First-principles data

## Al_4 on bare Si(100)-p(2×2) featuring buckled surface dimers, no passivation, prior to any reaction with the substrate
rev-vdW-DF2 results
remark: the same calculation in r2SCAN+rVV10 missed its lab check
E(heaped or upright) − E(flat-lying): 1.68 eV

## adsorbed rhenium cluster of 2 atoms on single-layer MoSe2, prior to any reaction with the substrate
r2SCAN+rVV10 results
remark: this method missed its lab check; rests on an intact structure that is metastable against reacting with the surface; the flat form isn't level
E(heaped or upright) − E(flat-lying): -0.64 eV

## a 3-atom Mg cluster on bare GaN(10-10), unreacted with the surface
r2SCAN+rVV10 results
remark: this method missed its lab check
E(heaped or upright) − E(flat-lying): 0.62 eV

## a 5-atom Al cluster on bare TiC(100), unreacted with the surface
GGA-PBEsol results
remark: the same calculation in r2SCAN+rVV10 missed its lab check; a larger cell may hold a lower, longer shape
E(heaped or upright) − E(flat-lying): 0.86 eV

## supported Ta_2 cluster on NH2- and NH-covered β-Si3N4(10-10) (4.5 and 4.5 per nm², respectively), prior to any reaction with the substrate
r2SCAN+rVV10 results
remark: this method missed its lab check; may include a change of the surface itself; rests on an intact structure that is metastable against reacting with the surface; the flat form isn't level
E(heaped or upright) − E(flat-lying): -0.21 eV

## 2-atom Re nucleus on a substrate-free MoS2 monolayer with one S vacancy for every 16 top S sites, prior to any reaction with the substrate
HSE06+D3(BJ)//r2SCAN+rVV10 results
remark: the same calculation in r2SCAN+rVV10 missed its lab check; only one of the forms has an atom in the vacancy; rests on an intact structure that is metastable against reacting with the surface; the flat form isn't level
E(heaped or upright) − E(flat-lying): 2.71 eV

## a 3-atom Bi cluster on bare RuAl(110), unreacted with the surface
RPBE results
remark: the same calculation in r2SCAN+rVV10 missed its lab check; the heaped form may be barely stable, or a saddle
E(heaped or upright) − E(flat-lying): 2.40 eV

## 4-atom Zn cluster on TiN(111) terminated by a complete NH layer at the positions of the next N layer, prior to any reaction with the substrate
r2SCAN+rVV10 results
remark: this method missed its lab check; an idealized termination
E(heaped or upright) − E(flat-lying): -0.71 eV

## adsorbed Rh2 cluster on an α-cristobalite SiO2(101) slab with areal densities of 2.4 nm⁻² for OSi(CH3)3 and 2.4 nm⁻² for OH, prior to any reaction with the substrate
rev-vdW-DF2 results
remark: the same calculation in r2SCAN+rVV10 missed its lab check; may include a change of the surface itself; an atom lies within the surface; the two forms lie at unlike depths, so it's no preference of shape; rests on an intact structure that is metastable against reacting with the surface
E(heaped or upright) − E(flat-lying): 0.93 eV